Calculations on the complex formed by Nb replacing Zr and Si replacing Zr in baddeleyite (ZrO₂) (charge state 0, total spin 1/2, approximate point group C1) with PBEsol on HSE06 geometries yield a total spin population on the Nb atoms of 0.63 electrons, a total spin population on the O atoms of 0.23 electrons, a total spin population on the Si atoms of 0.00 electrons and a total spin population on the Zr atoms of 0.14 electrons.